[r2SCAN+rVV10] amorphous InGaZnO₄ with 6.9×10¹⁴ OH/cm², reaction O-H* + Ru(PhEt)(Et-chd) → O-Ru(Et-chd)(PhEt·H)* (Ru(PhEt)(Et-chd) = (1-ethyl-1,4-cyclohexadiene)(ethylbenzene)ruthenium), cell footprint 1.16 nm² (remark: not checked against measurements; one patch of a glass that a learned potential made; the slab has a lower form): adsorbed-product state energy with respect to the isolated reactants = -0.60 eV